1. clean InN(000-1)-2×2 with In adatoms, reaction H2(g) → H* + H* (dissociative adsorption; H goes to the N rest atom and H to the In adatom) at an adatom and the nearest rest atom (bare In and bare N), 1.30 nm² cell: r²SCAN+rVV10 Bader atomic charge Q(N) of the reacting atom in the transition-state structure -1.39 e, Bader atomic charge Q(In) of the reacting atom in the transition-state structure 1.28 e